Computed values

PET-MAD-S 1.6+D3(BJ) (machine-learned potential) predicts that the indium gallium aluminum phosphide InGaAl2P4 (Pm) (superlattice, 1/1 stacking) has a volume per atom of 21 Å³ per atom.
DFT (LDA) gives Sn4SSe3 (Pm) (remark: doubtful: it includes the strain energy of another functional's geometry) an E_f of -0.4 eV/atom.
DFT-PBEsol gives Zn3S2Se (R3) a unit-cell edge length a of 6.665 Å, a unit cell dimension c of 18.96 Å, a ρ of 4.633 g/cm³, a mean nearest-neighbour (NN) spacing of 2.339 Å and an average nearest-neighbor distance around Zn (CN = 4) of 2.362 Å.
revPBE gives the niobium tungsten rhenium phosphide NbWRe2P4 (Pmm2) (superlattice, 1/1 stacking) (remark: doubtful: it includes the strain energy of another functional's geometry) an E_f of -0.4 eV/atom.
LAK predicts that the palladium lead germanide Pd2PbGe (Pmn2_1) has a near-Fermi-level density of states (DOS, window half-width ≈ 0.4 eV) of 0.317 states/eV per atom.
PET-OMat-S (machine-learned potential) predicts that Ni4PtGeSi2 (Pmm2) (superlattice, 2/2 stacking) has a volume per atom of 12 Å³ per atom.
PBE+D3(BJ) gives Al2SbAs (P-4m2) (1 + 1 superlattice) an E_f of -0.2 eV/atom.
HSE06@PBE predicts that a two-dimensional crystal of WSeTe (bilayer, parallel stacking, Te over Se) has a theoretical smallest direct gap of 1.559 eV.
rVV10 predicts that a two-dimensional crystal of indium gallium sulfide InGaS2 (remark: doubtful) has an E_vac − E_VBM of 6.6 eV.
DFT-r2SCAN predicts that a two-dimensional crystal of Sb2Te3 (parallel bilayer, Te-on-Te stacking) has an E_vac − E_VBM of 4.8 eV.
DFT-PBE predicts that the Co-Ag compound CoAg (P-6m2) has a volume per atom of 15 Å³ per atom.
Stillinger-Weber (force field) gives Cd3ZnS2Se2 (Pm) a volume per atom of 25 Å³ per atom.